DFT results

compound & case & method & remark & result \\
\hline
heavily doped InGaZnO$_4$ (R3m) in which 3.1×10²¹ silicon atoms per cm³ replace 25% of the zinc atoms & crystal with separate Ga and Zn layers, neutral dopants in a periodic supercell, undoped r2SCAN lattice parameters, without SOC & DFT-r2SCAN & not checked against measurements & free electrons per dopant 2 \\
InGaZnO4 (R3m) with Si on 25% of the In sites (3.1×10²¹ cm⁻³) & crystal with Ga and Zn in separate layers, periodic array of neutral dopants, at the undoped r2SCAN lattice, no spin-orbit coupling & DFT-r2SCAN & not checked against measurements & free electrons per dopant 1 \\
heavily doped InGaZnO$_4$ (R3m) in which 3.1×10²¹ niobium atoms per cm³ replace 25% of the indium atoms & crystal with Ga and Zn in separate layers, periodic array of neutral dopants, at the undoped r2SCAN lattice, site symmetry 3m, no spin-orbit coupling & DFT-r2SCAN & not checked against measurements; another form is close in energy, and other methods may prefer it; one dopant per cell can't show mixed charge states; dopant states pin the Fermi level, so the carrier count is an estimate & free electrons per dopant 0.42 \\
Si$_3$Ge in the P-4m2 structure with 0.694% substitution of Si by Bi (2.5×10²⁰ cm⁻³) & ordered alloy, periodic array of neutral dopants, site beside 2 Si and 2 Ge, at the undoped r2SCAN lattice, site symmetry mm2, no spin-orbit coupling & LAK on r2SCAN geometries & not checked against measurements; another form is close in energy, and other methods may prefer it & free electrons per dopant 1 \\
InGaZnO4 (R3m) with Si on 6.25% of the Ga sites (7.7×10²⁰ cm⁻³) & crystal with Ga and Zn in separate layers, periodic array of neutral dopants, at the undoped r2SCAN lattice, no spin-orbit coupling & LAK on r2SCAN geometries & not checked against measurements & free electrons per dopant 1 \\
W-substituted In$_2$O$_3$ (Ia-3, 3.12% of In atoms replaced, dopant density 9.5×10²⁰ cm⁻³) & dopants: neutral and periodic, site neighbors: 6 O, lattice: undoped r2SCAN, site symmetry: 2, SOC: off & DFT-r2SCAN & not checked against measurements; another form is close in energy, and other methods may prefer it; one dopant per cell can't show mixed charge states & free electrons per dopant 1 \\
tin-doped GaAs (F-43m) with a dopant concentration of 6.9×10²⁰ atoms/cm³ (3.12% of the gallium replaced) & periodic neutral impurities, r2SCAN lattice of the undoped host, spin-orbit coupling neglected & DFT-r2SCAN & not checked against measurements & free electrons per dopant 1 \\
SnO2 (P42/mnm) with Cl on 1.04% of the O sites (5.7×10²⁰ cm⁻³) & periodic array of neutral dopants, at the undoped r2SCAN lattice, site symmetry mm2, no spin-orbit coupling & TASK on r2SCAN geometries & not checked against measurements; another form is close in energy, and other methods may prefer it & free electrons per dopant 1 \\
monoclinic β polymorph of Ga$_2$O$_3$ (C2/m) with Ga-site Ta doping (site fraction 8.33%, dopant density 3.2×10²¹/cm³) & ordered array of neutral impurities, 6 nearest-neighbor O, pure host's r2SCAN lattice, spin-orbit coupling neglected & TASK on r2SCAN geometries & not checked against measurements; one dopant per cell can't show mixed charge states; dopant states pin the Fermi level, so the carrier count is an estimate & free electrons per dopant 0.40 \\
Bi-substituted Si$_3$Ge (P-4m2, 12.5% of the Ge sublattice, dopant concentration 1.5×10²¹ cm⁻³) & ordered alloy, neutral dopants in a periodic supercell, undoped r2SCAN lattice parameters, without SOC & LAK on r2SCAN geometries & not checked against measurements & free electrons per dopant 1 \\
Te-substituted Si$_3$Ge (P-4m2, 12.5% of the Ge sublattice, dopant concentration 1.5×10²¹ cm⁻³) & ordered alloy, neutral dopants in a periodic supercell, undoped r2SCAN lattice parameters, without SOC & TASK on r2SCAN geometries & not checked against measurements & free electrons per dopant 2 \\
Zr-substituted R3m InGaZnO$_4$ (Zn-site fraction 6.25%, dopant density 7.7×10²⁰ cm⁻³) & crystal with separate Ga and Zn layers, neutral dopants in a periodic supercell, undoped r2SCAN lattice parameters, without SOC & DFT-r2SCAN & not checked against measurements & free electrons per dopant 2 \\
Sn-doped In$_2$O$_3$ (Ia-3, 6.25% of In sites substituted, 1.9×10²¹ cm⁻³) & dopants: neutral and periodic, site neighbors: 6 O, lattice: undoped r2SCAN, site symmetry: -3, SOC: off & HSE06 on r2SCAN geometries & not checked against measurements; another form is close in energy, and other methods may prefer it & free electrons per dopant 1 \\
H-doped β-Ga$_2$O$_3$ (C2/m, 1.67% of O sites substituted, 9.5×10²⁰ cm⁻³) & ordered array of neutral impurities, 3 nearest-neighbor Ga of which 1 tetrahedral, pure host's r2SCAN lattice, local symmetry C$_s$, spin-orbit coupling neglected & TASK on r2SCAN geometries & not checked against measurements; another form is close in energy, and other methods may prefer it & free electrons per dopant 1 \\
Ge:Te (Fd-3m, 3.12 at.% substitutional, N_Te = 1.4×10²¹ cm⁻³) & periodic dopants in the neutral charge state, undoped r2SCAN lattice vectors, spin-orbit effects omitted, bottom of the conduction band taken at L & HSE06 on r2SCAN geometries & not checked against measurements & free electrons per dopant 2 \\
Ge:Bi (Fd-3m, 3.12 at.% substitutional, N_Bi = 1.4×10²¹ cm⁻³) & periodic dopants in the neutral charge state, undoped r2SCAN lattice vectors, spin-orbit effects omitted, bottom of the conduction band taken at L & DFT-r2SCAN & not checked against measurements & free electrons per dopant 1 \\
sulfur-doped InAs (F-43m) with a dopant concentration of 6.6×10²⁰ atoms/cm³ (3.7% of the arsenic replaced) & non-SOC calculation, ordered array of charge-neutral dopants, undoped r2SCAN+rVV10 cell parameters & TASK on r2SCAN geometries & not checked against measurements & free electrons per dopant 1 \\
Ge (Fd-3m) with As on 1.85% of the Ge sites (8.1×10²⁰ cm⁻³) & periodic array of neutral dopants, at the undoped r2SCAN lattice, no spin-orbit coupling, conduction band edge taken at L & LAK on r2SCAN geometries & not checked against measurements & free electrons per dopant 1 \\
In2O3 (Ia-3) with Ta on 6.25% of the In sites (1.9×10²¹ cm⁻³) & periodic array of neutral dopants, site beside 6 O, at the undoped r2SCAN lattice, site symmetry 2, no spin-orbit coupling & HSE06 on r2SCAN geometries & not checked against measurements; another form is close in energy, and other methods may prefer it; one dopant per cell can't show mixed charge states & free electrons per dopant 2 \\
As-substituted Si$_3$Ge (P-4m2, 12.5% of the Ge sublattice, dopant concentration 1.5×10²¹ cm⁻³) & ordered alloy, neutral dopants in a periodic supercell, undoped r2SCAN lattice parameters, without SOC & LAK on r2SCAN geometries & not checked against measurements & free electrons per dopant 1 \\
c-Si (Fd-3m) at a substitutional Te doping level of 3.9×10²⁰ cm⁻³ (atomic fraction 0.781%) & periodic neutral impurities, r2SCAN lattice of the undoped host, spin-orbit coupling neglected & HSE06 on r2SCAN geometries & not checked against measurements & free electrons per dopant 2; theoretical undoped host band gap 1.143 eV \\
ZnO (P63mc) with Ti on 2.08% of the Zn sites (8.8×10²⁰ cm⁻³) & periodic array of neutral dopants, at the undoped r2SCAN lattice, no spin-orbit coupling & LAK on r2SCAN geometries & not checked against measurements & free electrons per dopant 2 \\
heavily doped InGaZnO$_4$ (R3m) in which 1.4×10²¹ silicon atoms per cm³ replace 11.1% of the indium atoms & crystal with separate Ga and Zn layers, neutral dopants in a periodic supercell, undoped r2SCAN lattice parameters, without SOC & HSE06 on r2SCAN geometries & not checked against measurements & free electrons per dopant 1; theoretical undoped host band gap 2.995 eV \\
3C-SiC:Sb (F-43m, 1.56% of C sites, [Sb] = 7.6×10²⁰ cm⁻³) & periodic neutral impurities, r2SCAN lattice of the undoped host, spin-orbit coupling neglected & DFT-r2SCAN & not checked against measurements & free electrons per dopant 1 \\
tellurium-doped InAs (F-43m) with a dopant concentration of 6.6×10²⁰ atoms/cm³ (3.7% of the arsenic replaced) & non-SOC calculation, ordered array of charge-neutral dopants, undoped r2SCAN+rVV10 cell parameters & TASK on r2SCAN geometries & not checked against measurements & free electrons per dopant 1 \\
P63mc phase of ZnO incorporating 2.6×10²¹ B atoms per cm³ in place of 6.25% of its Zn atoms & periodic neutral impurities, r2SCAN lattice of the undoped host, spin-orbit coupling neglected & TASK on r2SCAN geometries & not checked against measurements & free electrons per dopant 1 \\
3C-SiC:Te (F-43m, 1.56% of C sites, [Te] = 7.6×10²⁰ cm⁻³) & periodic neutral impurities, r2SCAN lattice of the undoped host, spin-orbit coupling neglected & HSE06 on r2SCAN geometries & not checked against measurements & free electrons per dopant 2; theoretical undoped host band gap 2.223 eV \\
InGaZnO4 (R3m) with H on 6.25% of the O sites (3.1×10²¹ cm⁻³) & crystal with Ga and Zn in separate layers, periodic array of neutral dopants, site beside 1 Ga and 3 Zn, at the undoped r2SCAN lattice, no spin-orbit coupling & HSE06 on r2SCAN geometries & not checked against measurements & free electrons per dopant 1; theoretical undoped host band gap 2.996 eV \\
zinc-blende SiC (3C, F-43m) with 3.7% P substitution on the Si sublattice (1.8×10²¹ dopants/cm³) & periodic neutral impurities, r2SCAN lattice of the undoped host, spin-orbit coupling neglected & LAK on r2SCAN geometries & not checked against measurements & free electrons per dopant 1 \\
SiGe (F-43m) with Sb on 3.12% of the Ge sites (7.3×10²⁰ cm⁻³) & ordered alloy, periodic array of neutral dopants, at the undoped r2SCAN lattice, no spin-orbit coupling & DFT-r2SCAN & not checked against measurements & free electrons per dopant 1 \\
SnO$_2$ (P42/mnm) doped on the Sn site at an atomic ratio P/(P+Sn) of 4.17% (1.1×10²¹ cm⁻³) & periodic neutral impurities, r2SCAN lattice of the undoped host, spin-orbit coupling neglected & LAK on r2SCAN geometries & not checked against measurements & free electrons per dopant 1 \\
Sb-substituted Si$_3$Ge (P-4m2, 4.17% of the Si sublattice, dopant concentration 1.5×10²¹ cm⁻³) & ordered alloy, periodic array of neutral dopants, site beside 2 Si and 2 Ge, at the undoped r2SCAN lattice, site symmetry mm2, no spin-orbit coupling & LAK on r2SCAN geometries & not checked against measurements; another form is close in energy, and other methods may prefer it & free electrons per dopant 1 \\